Simulation summary

- TiN(111), with a full layer of O in the places of the next N, and H on one O in three, C atom (bonded to 2 H, C and Al; one of 3 alike) of intact adsorbed AlEt3, coverage 1.08 per nm²: PBEsol ΔSCF on r2SCAN+rVV10 geometries (remark: not checked against measurements; an idealized termination; the hole is probably overscreened in this small cell) core-level C 1s binding-energy shift (relative to C bonded to 2 H, C and Al in gaseous AlEt3, after adding the adsorbate-free surface's work function) -2.19 eV
- α-cristobalite SiO2(101) with 4.9 Si-CH3 per nm², C atom (in C4F6; bonded to F and 2 C, and to Si of the surface) of reacted hexafluorobutadiene (turned into C5H3F6 (with CH3 from the slab, on Si)), coverage 0.61 per nm²: r2SCAN ΔSCF on r2SCAN+rVV10 geometries (remark: not checked against measurements; other products may be lower) core-level C 1s binding-energy shift (relative to C bonded to 2 C and F in gaseous C4F6) -1.81 eV, initial-state part of the C 1s shift (relative to C bonded to 2 C and F in gaseous C4F6) -0.67 eV, final-state (screening) part of the C 1s shift (relative to C bonded to 2 C and F in gaseous C4F6) -1.14 eV
- (2×2)-O_fcc/Ir(111) at θ_O = 0.25, C atom (in CO; bonded to O, and to O and Ir of the surface) of reacted dicobalt hexacarbonyl tert-butylacetylene (split into C10H10Co2O4 (on Ir), CO (on Ir and O) and CO2 (with O from the slab, with no bond to the surface)), coverage 0.98 per nm²: RPBE ΔSCF on r2SCAN+rVV10 geometries (remark: not checked against measurements; other products may be lower) core-level C 1s binding-energy shift (relative to C bonded to O and Co in gaseous CCTBA, after adding the adsorbate-free surface's work function) -1.47 eV
- Mo(110) surface with a 1/2 ML (2×1) oxygen overlayer in threefold sites, C atom (bonded to H, N and C; one of 2 alike) of intact adsorbed pyridine, coverage 0.89 per nm²: RPBE ΔSCF on r2SCAN+rVV10 geometries (remark: not checked against measurements) core-level C 1s binding-energy shift (relative to C bonded to H, N and C in gaseous pyridine, after adding the adsorbate-free surface's work function) -1.31 eV
- hydroxylated monoclinic HfO2 (-111) facet with 2.3 terminal OH and 2.3 μ-OH groups per nm², C atom (in C2H3O2; bonded to 3 H and C) of reacted acetic acid (split into C2H3O2 (on Hf) and H (on O)), coverage 0.76 per nm²: PBEsol ΔSCF on r2SCAN+rVV10 geometries (remark: not checked against measurements; other products may be lower) C 1s BE shift (reference: C attached to C and 3 H in AcOH vapor) -0.91 eV
- clean NiSi(010) surface (indexed in Pnma with b as the shortest axis), C atom (bonded to H, 2 C and Ni; one of 8 alike) of intact adsorbed NiCp2, coverage 0.89 per nm²: r2SCAN ΔSCF on r2SCAN+rVV10 geometries (remark: not checked against measurements; the thin slab distorts; the surface is metastable, as it has a lower form; partly dissociated, with a bond stretched by over 18%; the hole is probably overscreened in this small cell; a charge-transfer final state, so the main line may lie higher) C 1s chemical shift from carbon bonded to 4 H in the free CH4 molecule, vacuum-referenced by adding the adsorbate-free surface's work function -1.47 eV, screening contribution to the C 1s binding energy shift with respect to C bound to 4 H in gaseous CH4, with the work function of the adsorbate-free surface added -3.09 eV
- pristine MgO (100) facet, C atom (in C3H9Si; bonded to 3 H and Si; one of 3 alike) of reacted SiMe3Cl (split into C3H9Si (on O) and Cl (on Mg)), coverage 0.71 per nm²: r2SCAN ΔSCF on r2SCAN+rVV10 geometries (remark: not checked against measurements; other products may be lower) C 1s CLS (ref.: C bonded to 3 H and 1 Si in gas-phase TMSCl) -1.45 eV, initial-state part of the C 1s shift (relative to C bonded to 3 H and Si in gaseous SiMe3Cl) -0.47 eV, final-state (screening) part of the C 1s shift (relative to C bonded to 3 H and Si in gaseous SiMe3Cl) -0.98 eV
- monoclinic ZrO2, C-on-O substitution neighboring a C-on-O substitution, charge +2, on the O site with 3 Zr at 2.05 to 2.16 Å, atom: C with 1 C at 1.25 Å and 3 Zr at 2.36 to 2.75 Å, part of the defect: PBEsol ΔSCF on r2SCAN geometries (remark: such values missed their lab check; less sure, as charge may have moved towards the hole) C 1s core-level binding energy shift relative to interstitial C in charge state +4 -7.34 eV
- hydroxylated wurtzite ZnO(0001) (5.6 bridging OH/nm²), C atom (in C5H7O2; bonded to 3 H and C; one of 2 alike) of reacted acetylacetone (enol) (split into C5H7O2 (on Zn) and H (on O)), coverage 0.92 per nm²: HSE06 ΔSCF on r2SCAN+rVV10 geometries (remark: not checked against measurements; the slab has an unscreened polarization field; other products may be lower) C 1s binding energy shift relative to C bonded to 3 H and C in gas-phase Hacac (1.50 Å from its heavy neighbor) -1.87 eV
- non-crystalline InGaZnO4 carrying 6.9 OH per nm² of surface, C atom (bonded to 3 H and C) of intact adsorbed acetic acid, coverage 0.86 per nm²: r2SCAN ΔSCF on r2SCAN+rVV10 geometries (remark: not checked against measurements; one small patch, and a learned potential made the glass; the surface is metastable, as it has a lower form) C 1s BE shift (reference: C attached to C and 3 H in AcOH vapor) -1.02 eV, initial-state C 1s binding energy shift with respect to C bound to 3 H and another C in gaseous AcOH 0.31 eV, final-state contribution to the C 1s core-level shift relative to C bonded to 3 H and C in gas-phase AcOH -1.33 eV
- pristine RuAl (110) facet, C atom (bonded to 3 H and C; 4.0 Å above the adsorbate-free surface's top heavy atom) of intact adsorbed Si(OEt)4, coverage 1.00 per nm²: PBEsol ΔSCF on r2SCAN+rVV10 geometries (remark: not checked against measurements; at best metastable, as a reacted form is lower; the hole is probably overscreened in this small cell; a charge-transfer final state, so the main line may lie higher) core-level C 1s binding-energy shift (relative to C bonded to 3 H and C in gaseous Si(OEt)4, after adding the adsorbate-free surface's work function) -0.65 eV
- amorphous Al2O3 with 7.2 OH per nm², C atom (bonded to 3 H and N) of intact adsorbed HNEtMe, coverage 0.90 per nm²: r2SCAN ΔSCF on r2SCAN+rVV10 geometries (remark: not checked against measurements; one small patch, and a learned potential made the glass; the surface is metastable, as it has a lower form) core-level C 1s binding-energy shift (relative to C bonded to 3 H and N in gaseous HNEtMe) 0.05 eV, initial-state part of the C 1s shift (relative to C bonded to 3 H and N in gaseous HNEtMe) 1.06 eV, final-state (screening) part of the C 1s shift (relative to C bonded to 3 H and N in gaseous HNEtMe) -1.01 eV
- amorphous Si3N4 (NH2: 4.3 nm⁻², NH: 4.3 nm⁻²), C atom (in C6H10; bonded to 3 H and C; one of 2 alike) of reacted 3-hexyne (inserted into a surface Si-N bond), coverage 0.86 per nm²: HSE06 ΔSCF on r2SCAN+rVV10 geometries (remark: not checked against measurements; one small patch, and a learned potential made the glass; the surface is metastable, as it has a lower form; other products may be lower) core-level C 1s binding-energy shift (relative to C bonded to 3 H and C in gaseous hexyne) -1.64 eV
- pristine NiAl (110) facet, C atom (bonded to 3 H and Si; one of 2 alike) of intact adsorbed SiMe2(NMe2)2, coverage 1.08 per nm²: r2SCAN ΔSCF on r2SCAN+rVV10 geometries (remark: not checked against measurements; the hole is probably overscreened in this small cell) C 1s core-electron binding energy shift (ΔCEBE) from C attached to 3 H and one Si in an isolated SiMe2(NMe2)2 molecule after adding the work function of the surface without adsorbate 0.24 eV, final-state (screening) part of the C 1s shift (relative to C bonded to 3 H and Si in gaseous SiMe2(NMe2)2, after adding the adsorbate-free surface's work function) -1.77 eV
- Si(100)-(2×1) with the dangling bond of every dimer atom saturated by one Cl, C atom (in C3H6O2; bonded to 3 H and C) of reacted EtCOOH (inserted into a surface Si-Si bond), coverage 0.85 per nm²: HSE06 ΔSCF on r2SCAN+rVV10 geometries (remark: not checked against measurements; other products may be lower) core-level C 1s binding-energy shift (relative to C bonded to 3 H and C in gaseous EtCOOH) -0.71 eV
- bare (0001)-oriented ruthenium surface, C atom (in C2H5; bonded to 3 H and C) of the adsorbed product of the step ZnEt2 → ZnEt* + Et*, coverage 0.99 per nm²: RPBE ΔSCF on r2SCAN+rVV10 geometries (remark: not checked against measurements; the product may have lower forms) C 1s XPS chemical shift from C bound to 3 H and one C in gas-phase Zn(C2H5)2, with the work function of the surface before adsorption added -1.00 eV
- dimerized (100) surface of Si0.5Ge0.5 with (2×1) periodicity and one hydrogen atom adsorbed on each dimer atom, C atom (in C2H5O2; bonded to H, 2 O and C) of reacted acetic acid (turned into C2H5O2 (with H from the slab, on Si)), coverage 0.82 per nm²: HSE06 ΔSCF on r2SCAN+rVV10 geometries (remark: not checked against measurements; one random arrangement of the alloy; other products may be lower) C 1s BE shift (reference: C attached to C and 2 O in AcOH vapor) -2.83 eV
- SiO2 on the {0001} faces of 4H-SiC, added C atom (bonded to 4 Si at 1.80 to 1.93 Å; 5.9 Å into the 4H-SiC from the interface at the C face (000-1) of 4H-SiC) at interstitial C (charge -2; 5.9 Å into the 4H-SiC from the interface at the C face (000-1) of 4H-SiC) in a stack: PBEsol ΔSCF on HSE06 geometries (remark: atoms' shifts narrowly missed their lab check; one small model of the interface; includes a wider rearrangement of the stack; atoms move off their sites) C 1s binding energy minus its average over interior sites of the 4H-SiC without the defect -1.38 eV, initial-state contribution to the C 1s core-level shift relative to the mean line position inside defect-free 4H-SiC -1.32 eV, final-state contribution to the C 1s core-level shift relative to the mean line inside defect-free 4H-SiC -0.06 eV
- bare W(110), C atom (bonded to H and 2 C, and to 2 W of the surface; C-C 1.44 to 1.45 Å, C-surface W 2.56 to 2.57 Å) of intact adsorbed PhSH, coverage 0.88 per nm²: r2SCAN ΔSCF on r2SCAN+rVV10 geometries (remark: not checked against measurements; at best metastable, as a reacted form is lower) core-level C 1s binding-energy shift (relative to C bonded to H and 2 C in gaseous PhSH, 1.39 and 1.39 Å from its heavy neighbours, after adding the adsorbate-free surface's work function) -0.75 eV, initial-state part of the C 1s shift (relative to C bonded to H and 2 C in gaseous PhSH, 1.39 and 1.39 Å from its heavy neighbours, after adding the adsorbate-free surface's work function) 1.96 eV, final-state (screening) part of the C 1s shift (relative to C bonded to H and 2 C in gaseous PhSH, 1.39 and 1.39 Å from its heavy neighbours, after adding the adsorbate-free surface's work function) -2.71 eV
- adsorbate-free In2O3(111) in the bixbyite structure, C atom (in C5H7O2; bonded to H and 2 C) of reacted acetylacetone (enol) (split into C5H7O2 (on In) and H (on O)), coverage 0.56 per nm²: HSE06 ΔSCF on r2SCAN+rVV10 geometries (remark: not checked against measurements; other products may be lower) C 1s XPS chemical shift vs. C bonded to H and 2 C in the free acetylacetone (Hacac) molecule -0.59 eV
- 4H-SiC, B-on-Si substitution neighboring an interstitial F atom, 4H polytype, charge 0, on the Si site with 4 C at 1.89 to 1.90 Å, atom: C with 1 F at 1.49 Å and 3 Si at 1.86 to 1.89 Å, 1.5 Å from the defect: PBEsol ΔSCF on r2SCAN geometries (remark: such values missed their lab check) C 1s core-level shift relative to the same site in the perfect crystal 1.92 eV, ΔEB(C 1s) relative to the perfect-crystal C site average 1.89 eV
- bare rutile-phase TiO2 (110) substrate, C atom (in C6H18HfN3; bonded to 3 H and N; one of 6 alike) of the adsorbed product of the step Hf(NMe2)4 → Hf(NMe2)3* + NMe2*, coverage 0.87 per nm²: PBEsol ΔSCF on r2SCAN+rVV10 geometries (remark: not checked against measurements; the product may have lower forms) C 1s CLS vs. the C site with one N and 3 H as bonded neighbours in gas-phase TDMAHf -0.16 eV
- (111)-oriented CoSi2 with a bare surface ending in the atomic planes Si, Co, Si, C atom (in CH3; bonded to 3 H, and to Si of the surface) of reacted AlMe2Cl (split into CH3AlCl (on Co and Si) and CH3 (on Si)), coverage 0.91 per nm²: RPBE ΔSCF on r2SCAN+rVV10 geometries (remark: not checked against measurements; other products may be lower) C 1s core-level shift with respect to C bound to 3 H and Al in gaseous dimethylaluminum chloride, after addition of the adsorbate-free surface work function -1.52 eV